DFT results

- rhombohedral Si5Ge2Sn3 (R3m, rhombohedral), P substitutional on Si (PSi) (site 3 of 5), with 20% phosphorus: GGA-PBEsol (remark: doubtful) density of states N(E) averaged over approximately EF ± 0.4 eV 0.172 states/eV per atom
- hexagonal Sr6AlGaN6 (P-6, hexagonal): r²SCAN volume per atom 19 Å3/atom
- (100)-oriented monoclinic Pb5Se3Te2 surface (C2/m, monoclinic), 19.1 Å thick layer: vdW-DF ionization potential (IP) 4.7 eV
- rhombohedral In2NAs (R3m, rhombohedral), neutral As self-interstitial (As_i), 28-atom host supercell: GGA-PBE max. displacement of host atoms 1.173 angstrom
- tetragonal MgZnO2 (P-4m2, tetragonal), neutral Zn vacancy (VZn), 32-site supercell, all Δμ = 0 relative to the elemental phases: GGA-PBE formation energy E_f 5.8 eV
- TiO2 (C2221), H substituting for O (site 3 of 3), 1 in 24: B3LYP computed max. energy gap near EF 4.027 eV, computed E_gap (HOMO-LUMO) 0.916 eV, cell spin magnetic moment 1 μB, largest on-site spin moment 0.196 μB [experimental value: undoped TiO2 (phase not stated): band gap = 3.05 eV (above 800 K)]
- rhombohedral Mg3ZnSn2Si2O12 (R3, rhombohedral): GGA-PBEsol electron band mass 0.33 m0
- tetragonal Li2ICl (P4/mmm, tetragonal): GGA-PBE theoretical density 3.225 g/cm^3, average nearest-neighbour interatomic distance 2.795 angstrom, mean separation ⟨d⟩ between chlorine and its 6 closest neighbors 2.831 angstrom, mean separation ⟨d⟩ between iodine and its 6 closest neighbors 2.831 angstrom
- (010)-oriented monoclinic Mg2Zn2STe3 surface (Cm, monoclinic), 4.3 Å thick layer: GGA-PBE ionization potential (IP) 5.8 eV
- CaC2-I (I4/mmm): r²SCAN enthalpy of formation -0.2 eV per atom [experimental value: formation enthalpy = -59.8 kJ/mol (C11, 298 K)]
- monoclinic FeC2N2S2 (C2/m, monoclinic): GGA-PBEsol net spin moment 0.6 μB/atom
- hexagonal TiSiC2 (P6_3mc, hexagonal), Sb substitutional on Ti (SbTi), with 25% antimony: GGA-PBEsol (remark: doubtful) doped-site bond distance d_avg, averaged over the 4 nearest neighbours 2.167 angstrom
- (010)-oriented orthorhombic CrTiZrN3 surface (Imm2, orthorhombic), 4.4 Å thick layer: GGA-PBE density of states N(E) averaged over approximately EF ± 0.2 eV 0.442 states/eV per atom, spin polarisation in the vicinity of the Fermi level -4.29 %, largest on-site spin moment 2.331 μB
- TiCu2Al (P4mm), (110) surface, 10.3 Å film: GGA-PBEsol computed E_gap 0.0 eV
- orthorhombic platinum monosilicide (Pnma, orthorhombic), Ir substitutional on Pt (IrPt), 1 out of 16: r²SCAN density of states N(E) averaged over approximately EF ± 0.4 eV 0.224 states/eV per atom
- monoclinic CdZn4S4Te (Cm, monoclinic), neutral antisite Te on the S sublattice (TeS) (site 4 of 4), 30-atom host supercell: GGA-PBE average nearest-neighbor outward relaxation at the defect site 0.215 angstrom, max. displacement of host atoms 0.280 angstrom